Calculated properties

Formula & Space group & System & Theory & Remark & Thermopower S with 1e+18 carriers/cm³ at 900 K [uV/K] & Thermopower S with 1e+19 carriers/cm³ at 900 K [uV/K] & Thermopower S with 1e+20 carriers/cm³ at 900 K [uV/K] & Thermopower S with 1e+21 carriers/cm³ at 900 K [uV/K] \\
\hline
ScGaF$_6$ & Fm$\bar{3}$m & n-type conduction & r2SCAN with spin–orbit coupling & The electrons are so heavy that they may hop rather than move in bands, which the calculation assumes & -968 & -771 & -573 & -374 \\